Calculated properties

bare Mo(110) surface, surface Mo atom (bonded to 2 H and 10 Mo, and to Si of the adsorbate; 0.1 Å above the adsorbate-free surface's top heavy atom) beside reacted trisilylamine (split into H7NSi3 (on Mo) and 2 × H (on Mo)), 0.89 nm⁻² coverage | r2SCAN+rVV10 (remark: other products may be lower) | length of the shortest molybdenum–hydrogen bond: 1.89 Å | longest Mo–H bond length: 1.99 Å | Mo-Mo bond length (min): 2.73 Å | length of the longest molybdenum–molybdenum bond: 3.19 Å | length of the Mo-Si bond to the adsorbed species: 2.53 Å